| crystal | symmetry | theory | magnetic moment per atom [μB per atom] |
|---|---|---|---|
| RbCuFeF7 | Cm | r2SCAN+U | 0.00 |
| AlCaCsF<sub>6</sub> | No. 216 | r2SCAN meta-GGA | 0.00 |